formula & system & method & remark & spacing between cation layers 1 and 2 (counted from the polarization's positive face) [Å] & spacing between cation layers 2 and 3 (counted from the polarization's positive face) [Å] & spacing between cation layers 3 and 4 (counted from the polarization's positive face) [Å] & spacing between cation layers 4 and 5 (counted from the polarization's positive face) [Å] & spacing between cation layers 5 and 6 (counted from the polarization's positive face) [Å] \\
\hline
Pca2_1 Hf0.5Zr0.5O2 (001) slab in vacuum (6 cation layers) & polar axis c, Hf and Zr in alternate planes, with 1 × (O²⁻ added on the positive face and O²⁻ taken off on the negative face) per 26 Å² cell, faces named by its polarization as cut & r2SCAN+rVV10 & not checked against measurements; the film left that phase as it relaxed, and what it became depends on the search & 2.639 & 2.640 & 2.620 & 2.640 & 2.638 \\